- BaZnGa2Al [I-4m2]: GGA-PBEsol DOS within ~0.2 eV of EF 0.331 states/eV per atom, GH 37.82 GPa, E_Hill 93.09 GPa, elastic constant C11 102.1 GPa, elastic constant C12 23.72 GPa, elastic constant C13 45.07 GPa
- GeMoTe3 [R-3]: optB88-vdW DOS within ~0.2 eV of EF 0.426 states/eV per atom, spin polarization near the Fermi level 48.58 %, maximum atom-resolved spin moment 2.202 μ_B
- VWGe₂Si₂ [C2/m], at the lattice parameters of TaWGe₂Si₂: HSE DOS within ~0.2 eV of EF 0.298 states/eV per atom
- Cu5Ge [R32]: r2SCAN+D3(BJ)-ATM DOS within ~0.2 eV of EF 0.271 states/eV per atom
- Mo₂CoP [Amm2]: HISS DOS within ~0.2 eV of EF 0.129 states/eV per atom
- Sn3S2SeTe3 [R3]: HSE DOS within ~0.2 eV of EF 0.212 states/eV per atom
- Zr3N2 [R-3m], +1.2% uniaxial strain along [1-100]: HSEsol DOS within ~0.2 eV of EF 0.310 states/eV per atom, total energy per atom referenced to zero strain 2.222 meV atom⁻¹, uniaxial stress (tension positive) 4.209 GPa
- Ti₂NbC [C2/m]: revTPSS DOS within ~0.2 eV of EF 0.865 states/eV per atom, mean magnitude of the group velocity on the Fermi surface 2.988 10⁵ m/s
- Ta₅NbC₃ [P3m1]: r2SCAN-L DOS within ~0.2 eV of EF 0.254 states/eV per atom
- TiVP [Pmmn]: HSE03 DOS within ~0.2 eV of EF 0.465 states/eV per atom
- Nb₂CrMn [Fm-3m], uniaxial strain ε = +1% along [001]: SCAN+rVV10 DOS within ~0.2 eV of EF 0.821 states/eV per atom, mean magnitude of the group velocity on the Fermi surface 4.134 10⁵ m/s, total energy per atom referenced to zero strain 1.465 meV atom⁻¹, uniaxial stress (tension positive) 3.381 GPa
- Y₃IrZn₂Al₃ [P-62m]: TM DOS within ~0.2 eV of EF 0.871 states/eV per atom